Simulation summary

Compound & Space group & Functional & Result \\
\hline
tetragonal Ti$_{3}$CoIr$_{2}$ & P4/mmm, #123 & DFT (r2SCAN) & imaginary dielectric function ε$_{2}$ (interband only) at 3 eV 25; imaginary dielectric function ε$_{2}$ (interband only) at 5 eV 13 \\
triclinic Y$_{3}$Al$_{2}$Ge$_{4}$ & P-1, #2 & DFT (r2SCAN) & imaginary dielectric function ε$_{2}$ (interband only) at 0.5 eV 56; imaginary dielectric function ε$_{2}$ (interband only) at 0.75 eV 40; imaginary dielectric function ε$_{2}$ (interband only) at 1 eV 34; imaginary dielectric function ε$_{2}$ (interband only) at 1.25 eV 31; imaginary dielectric function ε$_{2}$ (interband only) at 1.5 eV 26; imaginary dielectric function ε$_{2}$ (interband only) at 2 eV 26 \\
triclinic Ta$_{2}$Nb$_{4}$Mo & P-1, #2 & DFT (r2SCAN) & imaginary dielectric function ε$_{2}$ (interband only) at 3 eV 18; imaginary dielectric function ε$_{2}$ (interband only) at 5 eV 20 \\
tetragonal Pt$_{7}$Al$_{2}$Sn & I4/mmm, #139 & DFT (r2SCAN) & imaginary dielectric function ε$_{2}$ (interband only) at 0.5 eV 41; imaginary dielectric function ε$_{2}$ (interband only) at 0.75 eV 75; imaginary dielectric function ε$_{2}$ (interband only) at 1 eV 49; imaginary dielectric function ε$_{2}$ (interband only) at 1.25 eV 44; imaginary dielectric function ε$_{2}$ (interband only) at 1.5 eV 45; imaginary dielectric function ε$_{2}$ (interband only) at 2 eV 24 \\
Ba2Zn2Si3 & Cmcm & DFT (r2SCAN) & imaginary dielectric function ε$_{2}$ (interband only) at 3 eV 18; imaginary dielectric function ε$_{2}$ (interband only) at 5 eV 6.9 \\
SrNi4Ga6 & P-6m2 & DFT (r2SCAN) & imaginary dielectric function ε$_{2}$ (interband only) at 0.5 eV 71; imaginary dielectric function ε$_{2}$ (interband only) at 0.75 eV 77; imaginary dielectric function ε$_{2}$ (interband only) at 1 eV 46; imaginary dielectric function ε$_{2}$ (interband only) at 1.25 eV 35; imaginary dielectric function ε$_{2}$ (interband only) at 1.5 eV 26; imaginary dielectric function ε$_{2}$ (interband only) at 2 eV 18 \\
Cu2Si & Cmcm & DFT (r2SCAN) & imaginary dielectric function ε$_{2}$ (interband only) at 3 eV 16; imaginary dielectric function ε$_{2}$ (interband only) at 5 eV 6.8 \\
orthorhombic BaAg$_{2}$ZnIn & Imm2, #44 & DFT (r2SCAN) & imaginary dielectric function ε$_{2}$ (interband only) at 3 eV 4.9; imaginary dielectric function ε$_{2}$ (interband only) at 5 eV 4.9 \\
orthorhombic AuSb$_{2}$P & Pmm2, #25 & DFT (r2SCAN) & imaginary dielectric function ε$_{2}$ (interband only) at 0.5 eV 29; imaginary dielectric function ε$_{2}$ (interband only) at 0.75 eV 49; imaginary dielectric function ε$_{2}$ (interband only) at 1 eV 73; imaginary dielectric function ε$_{2}$ (interband only) at 1.25 eV 44; imaginary dielectric function ε$_{2}$ (interband only) at 1.5 eV 33; imaginary dielectric function ε$_{2}$ (interband only) at 2 eV 24 \\
tetragonal Tb$_{2}$Ti$_{3}$Si$_{4}$ & P4$_{1}$2$_{1}$2, #92 & DFT (r2SCAN) & imaginary dielectric function ε$_{2}$ (interband only) at 3 eV 13; imaginary dielectric function ε$_{2}$ (interband only) at 5 eV 11 \\
orthorhombic CaNi$_{5}$Zn$_{7}$ & Imm2, #44 & DFT (r2SCAN) & imaginary dielectric function ε$_{2}$ (interband only) at 3 eV 14; imaginary dielectric function ε$_{2}$ (interband only) at 5 eV 4.1 \\
tetragonal BaMg$_{6}$Ga$_{2}$ & P4/mmm, #123 & DFT (r2SCAN) & imaginary dielectric function ε$_{2}$ (interband only) at 0.5 eV 61; imaginary dielectric function ε$_{2}$ (interband only) at 0.75 eV 38; imaginary dielectric function ε$_{2}$ (interband only) at 1 eV 33; imaginary dielectric function ε$_{2}$ (interband only) at 1.25 eV 44; imaginary dielectric function ε$_{2}$ (interband only) at 1.5 eV 33; imaginary dielectric function ε$_{2}$ (interband only) at 2 eV 21 \\
monoclinic Ti$_{2}$NiSi$_{2}$ & C2/m, #12 & DFT (r2SCAN) & imaginary dielectric function ε$_{2}$ (interband only) at 3 eV 13; imaginary dielectric function ε$_{2}$ (interband only) at 5 eV 9.4 \\
orthorhombic BaCd$_{2}$ & Imma, #74 & DFT (r2SCAN) & imaginary dielectric function ε$_{2}$ (interband only) at 0.5 eV 81; imaginary dielectric function ε$_{2}$ (interband only) at 0.75 eV 50; imaginary dielectric function ε$_{2}$ (interband only) at 1 eV 24; imaginary dielectric function ε$_{2}$ (interband only) at 1.25 eV 19; imaginary dielectric function ε$_{2}$ (interband only) at 1.5 eV 21; imaginary dielectric function ε$_{2}$ (interband only) at 2 eV 17 \\
tetragonal MgAgIn$_{14}$ & P4/mmm, #123 & DFT (r2SCAN) & imaginary dielectric function ε$_{2}$ (interband only) at 0.5 eV 228; imaginary dielectric function ε$_{2}$ (interband only) at 0.75 eV 112; imaginary dielectric function ε$_{2}$ (interband only) at 1 eV 70; imaginary dielectric function ε$_{2}$ (interband only) at 1.25 eV 57; imaginary dielectric function ε$_{2}$ (interband only) at 1.5 eV 34; imaginary dielectric function ε$_{2}$ (interband only) at 2 eV 14 \\
tetragonal VZn$_{3}$ & P4/mmm, #123 & DFT (r2SCAN) & imaginary dielectric function ε$_{2}$ (interband only) at 3 eV 13; imaginary dielectric function ε$_{2}$ (interband only) at 5 eV 11 \\
orthorhombic Co$_{4}$NiPt & Pmmm, #47 & DFT (r2SCAN) & imaginary dielectric function ε$_{2}$ (interband only) at 0.5 eV 104; imaginary dielectric function ε$_{2}$ (interband only) at 0.75 eV 64; imaginary dielectric function ε$_{2}$ (interband only) at 1 eV 46; imaginary dielectric function ε$_{2}$ (interband only) at 1.25 eV 35; imaginary dielectric function ε$_{2}$ (interband only) at 1.5 eV 28; imaginary dielectric function ε$_{2}$ (interband only) at 2 eV 21 \\
monoclinic Pd$_{3}$InSn$_{2}$ & P2$_{1}$/m, #11 & DFT (r2SCAN) & imaginary dielectric function ε$_{2}$ (interband only) at 3 eV 11; imaginary dielectric function ε$_{2}$ (interband only) at 5 eV 7.3 \\
tetragonal Ba$_{2}$Pt$_{4}$In$_{3}$Sn & P-4m2, #115 & DFT (r2SCAN) & imaginary dielectric function ε$_{2}$ (interband only) at 0.5 eV 73; imaginary dielectric function ε$_{2}$ (interband only) at 0.75 eV 36; imaginary dielectric function ε$_{2}$ (interband only) at 1 eV 39; imaginary dielectric function ε$_{2}$ (interband only) at 1.25 eV 31; imaginary dielectric function ε$_{2}$ (interband only) at 1.5 eV 23; imaginary dielectric function ε$_{2}$ (interband only) at 2 eV 14 \\
Th2IrBr2 & R-3m & r2SCAN+rVV10 & imaginary dielectric function ε$_{2}$ (interband only) at 3 eV 4.8; imaginary dielectric function ε$_{2}$ (interband only) at 5 eV 6.5 \\
tetragonal Hf$_{2}$Co$_{2}$PdAl$_{5}$ & P4/mbm, #127 & DFT (r2SCAN) & imaginary dielectric function ε$_{2}$ (interband only) at 0.5 eV 60; imaginary dielectric function ε$_{2}$ (interband only) at 0.75 eV 49; imaginary dielectric function ε$_{2}$ (interband only) at 1 eV 45; imaginary dielectric function ε$_{2}$ (interband only) at 1.25 eV 38; imaginary dielectric function ε$_{2}$ (interband only) at 1.5 eV 32; imaginary dielectric function ε$_{2}$ (interband only) at 2 eV 21 \\
YCuZnGa2 & I-4m2 & DFT (r2SCAN) & imaginary dielectric function ε$_{2}$ (interband only) at 0.5 eV 28; imaginary dielectric function ε$_{2}$ (interband only) at 0.75 eV 22; imaginary dielectric function ε$_{2}$ (interband only) at 1 eV 23; imaginary dielectric function ε$_{2}$ (interband only) at 1.25 eV 19; imaginary dielectric function ε$_{2}$ (interband only) at 1.5 eV 14; imaginary dielectric function ε$_{2}$ (interband only) at 2 eV 13 \\
orthorhombic ZrMoN$_{2}$ & Pnma, #62 & DFT (r2SCAN) & imaginary dielectric function ε$_{2}$ (interband only) at 3 eV 16; imaginary dielectric function ε$_{2}$ (interband only) at 5 eV 8.3 \\
trigonal VFeRu & P-3m1, #164 & DFT (r2SCAN) & imaginary dielectric function ε$_{2}$ (interband only) at 3 eV 33; imaginary dielectric function ε$_{2}$ (interband only) at 5 eV 9.7 \\